Simulation summary

At the r2SCAN+rVV10 level, charge-compensated Mg-doped tetragonal HfO$_{2}$ (P42/nmc) with Mg on 6.25% of cation sites and vacancies on 3.12% of O sites (-2% biaxial strain relative to the polar phase's (111) plane, lowest-energy orientation for this phase, one Hf$_{30}$Mg$_{2}$O$_{62}$ SQS cell) (remark: the tetragonal cell is distorted, and is tetragonal only on average) shows a Q$_{Bader}$(Mg), mean of 1.77 e, a Q$_{Bader}$(Hf), mean of 2.72 e and a Q$_{Bader}$(O), mean of -1.38 e.